First-principles data

According to r2SCAN, an O atom (bonded to 1 Ga and 3 Zn at 1.94 to 2.10 Å) in amorphous mixed oxide of indium, gallium and zinc in the atomic proportions 1:3:6 (defect-free, quenched sample 6) (remark: such values missed their lab check; a learned potential made the glass) has a C_Q(¹⁷O) of 5.78 MHz and an electric field gradient asymmetry parameter of 0.50.
According to r2SCAN, an O atom (bonded to 4 Zn; 3.33 Å from the defect) at an O vacancy (charge 0; the missing O was bonded to 4 Zn; nearest metals Zn at 1.3 Å, Zn at 1.7 Å, Zn at 1.8 Å, Zn at 2.9 Å and Zn at 3.5 Å) in gallium zinc oxide (amorphous, 1 Ga per 5 Zn) (remark: such values missed their lab check; a learned potential made the glass) has a C_Q(¹⁷O) of -1.91 MHz and an electric field gradient asymmetry parameter of 0.67.
According to r2SCAN, an O atom (bonded to 2 Ga and 1 Zn at 1.81 to 1.93 Å) in amorphous Ga-Zn oxide (Ga:Zn = 1:1) (defect-free, quenched sample 7) (remark: such values missed their lab check; a learned potential made the glass) has a C_Q(¹⁷O) of 5.11 MHz and an electric field gradient asymmetry parameter of 0.09.
According to HSE06 on r2SCAN geometries, an O atom (bonded to 2 Ga and 1 Zn; 3.01 Å from the defect) (the higher in coupling of 2 such) at an O vacancy holding one H (charge +1; as H on metal; the missing O was bonded to 2 Ga and 1 Zn; nearest metals Ga at 1.7 Å, Zn at 3.0 Å, Ga at 3.0 Å, Ga at 3.2 Å and Ga at 3.5 Å) in gallium zinc oxide (amorphous, 2 Ga per 1 Zn) (remark: such values missed their lab check; a learned potential made the glass; includes a lasting rearrangement of the glass) has a C_Q(¹⁷O) of 5.44 MHz.